Calculated properties

[B2GP-PLYP-D3(BJ)//ωB97X-D3(BJ)] gaseous Ti(C5Me5)⁻, triplet, anion of: (pentamethylcyclopentadienyl)titanium (remark: the singlet is spin-contaminated, so the true gap is probably about twice this; a ground state's spin is unsure): singlet–triplet electronic energy gap (ES − ET) = 0.42 eV
[PBE0-D3(BJ)//ωB97X-D3(BJ)] gaseous Ir(NH2), name: amidoiridium (remark: the singlet is spin-contaminated, so the true gap is probably about twice this): singlet–triplet electronic energy gap (ES − ET) = 0.26 eV
[PBE0-D3(BJ)//ωB97X-D3(BJ)] gaseous CF⁻, triplet, anion of: carbon monofluoride (remark: the singlet is spin-contaminated, so the true gap is probably about twice this): singlet–triplet electronic energy gap (ES − ET) = 0.33 eV
[r²SCAN-D4//ωB97X-D3(BJ)] gaseous Nb(SH)4⁻, triplet, anion of: tetrakis(sulfanyl)niobium (remark: the singlet is spin-contaminated, so the true gap may differ much; a ground state's spin is unsure): singlet–triplet electronic energy gap (ES − ET) = 0.02 eV
[ωB97M-V//ωB97X-D3(BJ)] gaseous Ge(CF3)⁻, triplet, anion of: (trifluoromethyl)germanium (remark: the singlet is spin-contaminated, so the true gap is probably about twice this): singlet–triplet electronic energy gap (ES − ET) = 0.23 eV
[B2GP-PLYP-D3(BJ)//ωB97X-D3(BJ)] gaseous Ru(OAc)2, name: bis(acetato)ruthenium (remark: the singlet is spin-contaminated, so the true gap is probably about twice this): singlet–triplet electronic energy gap (ES − ET) = 0.41 eV
[B2GP-PLYP-D3(BJ)//ωB97X-D3(BJ)] gaseous WH2Cl⁺, triplet, cation of: chlorodihydridotungsten (remark: the singlet is spin-contaminated, so the true gap is probably about twice this): singlet–triplet electronic energy gap (ES − ET) = 0.32 eV
[ωB97M-V//ωB97X-D3(BJ)] gaseous Co(SiH3)(CO)2, name: dicarbonyl(silyl)cobalt (remark: a ground state's spin is unsure): singlet–triplet electronic energy gap (ES − ET) = 0.28 eV
[PBE0-D3(BJ)//ωB97X-D3(BJ)] gaseous IrOCl2⁻, triplet, anion of: dichlorooxoiridium (remark: the singlet is spin-contaminated, so the true gap is probably about twice this): singlet–triplet electronic energy gap (ES − ET) = 0.22 eV
[r²SCAN-D4//ωB97X-D3(BJ)] gaseous TiCpBr2⁻, triplet, anion of: dibromo(cyclopentadienyl)titanium (remark: the singlet is spin-contaminated, so the true gap is probably about twice this): singlet–triplet electronic energy gap (ES − ET) = 0.29 eV
[ωB97M-V//ωB97X-D3(BJ)] gaseous OsI3⁺, triplet, cation of: osmium triiodide (remark: the singlet is spin-contaminated, so the true gap is probably about twice this): singlet–triplet electronic energy gap (ES − ET) = 0.36 eV
[ωB97M-V//ωB97X-D3(BJ)] gaseous Mo(O)H2, name: dihydridooxomolybdenum (remark: the singlet is spin-contaminated, so the true gap is probably about twice this): singlet–triplet electronic energy gap (ES − ET) = 0.33 eV
[r²SCAN-D4//ωB97X-D3(BJ)] gaseous MoO(NH2)⁺, triplet, cation of: amidooxomolybdenum (remark: the singlet is spin-contaminated, so the true gap is probably about twice this): singlet–triplet electronic energy gap (ES − ET) = 0.12 eV
[PBE0-D3(BJ)//ωB97X-D3(BJ)] gaseous WMe4, name: tetramethyltungsten (remark: the singlet is spin-contaminated, so the true gap is probably about twice this): singlet–triplet electronic energy gap (ES − ET) = 0.40 eV
[r²SCAN-D4//ωB97X-D3(BJ)] gaseous IrCl3Br⁻, triplet, anion of: bromotrichloroiridium (remark: the singlet is spin-contaminated, so the true gap is probably about twice this): singlet–triplet electronic energy gap (ES − ET) = 0.22 eV
[PBE0-D3(BJ)//ωB97X-D3(BJ)] gaseous B(PH3)⁻, triplet, anion of: (phosphine)boron (remark: the singlet is spin-contaminated, so the true gap is probably about twice this): singlet–triplet electronic energy gap (ES − ET) = 0.20 eV
[r²SCAN-D4//ωB97X-D3(BJ)] gaseous FeF(CO)2⁻, triplet, anion of: dicarbonylfluoroiron (remark: the singlet is spin-contaminated, so the true gap may differ much): singlet–triplet electronic energy gap (ES − ET) = 0.29 eV
[ωB97M-V//ωB97X-D3(BJ)] gaseous Te(iPr)⁺, triplet, cation of: isopropyltellurium (remark: the singlet is spin-contaminated, so the true gap is probably about twice this): singlet–triplet electronic energy gap (ES − ET) = 0.32 eV
[PBE0-D3(BJ)//ωB97X-D3(BJ)] gaseous NiBr⁻, triplet, anion of: nickel monobromide (remark: the singlet is spin-contaminated, so the true gap is probably about twice this; a ground state's spin is unsure): singlet–triplet electronic energy gap (ES − ET) = 0.15 eV
[B2GP-PLYP-D3(BJ)//ωB97X-D3(BJ)] gaseous SbI2⁻, triplet, anion of: antimony diiodide (remark: a ground state's spin is unsure): singlet–triplet electronic energy gap (ES − ET) = 0.01 eV
[r²SCAN-D4//ωB97X-D3(BJ)] gaseous Ni(NMe2)⁻, triplet, anion of: (dimethylamido)nickel (remark: the singlet is spin-contaminated, so the true gap is probably about twice this; a ground state's spin is unsure): singlet–triplet electronic energy gap (ES − ET) = 0.26 eV
[PBE0-D3(BJ)//ωB97X-D3(BJ)] gaseous ZrH⁺, triplet, cation of: zirconium monohydride (remark: the singlet is spin-contaminated, so the true gap is probably about twice this): singlet–triplet electronic energy gap (ES − ET) = 0.24 eV
[ωB97M-V//ωB97X-D3(BJ)] gaseous Zn(NEtMe)⁺, triplet, cation of: (ethylmethylamido)zinc (remark: the singlet is spin-contaminated, so the true gap is probably about twice this; the ion is at best metastable): singlet–triplet electronic energy gap (ES − ET) = 0.11 eV
[PBE0-D3(BJ)//ωB97X-D3(BJ)] gaseous WOF⁺, triplet, cation of: fluorooxotungsten (remark: the singlet is spin-contaminated, so the true gap is probably about twice this): singlet–triplet electronic energy gap (ES − ET) = 0.34 eV